When the reaction [C5H6O2]H* + Ru(dmpd)2 → [C5H6O2]Ru(dmpd)* + Hdmpd (Ru(dmpd)2 = bis(2,4-dimethylpentadienyl)ruthenium) at a full inhibitor layer of acetylacetone (enol) (bound by Hacac → C5H7O2* + ½ H2; 2.5 per nm²), less one molecule per cell, on bare Ru(0001) surface (1.57 nm² supercell) is calculated with optB88-vdW//r2SCAN+rVV10 (remark: not checked against measurements), the reaction energy to the adsorbed products, relative to the separated reactants is -0.22 eV and the ΔE_rxn (separated reactants → separated products) is -0.17 eV.